[DFT-r2SCAN] Y₃Si₅/AlP(001) Schottky junction: interfacial energy = 0.286 J/m²
[DFT-r2SCAN] Pt on AlSb(001): interfacial energy = -2.98 J/m²